r2SCAN+rVV10 run on bare r-TiO₂(110) (r = rutile), reaction Ti* + TaF5(g) → [1 Ta in Ti's place, with 1 F adsorbed]* + TiF4(g) at a top Ti atom (originally bonded to 5 O), 1.15 nm² surface cell (remark: not checked against measurements; sensitive to the slab's thickness) finished: reaction energy of the conversion = -0.75 eV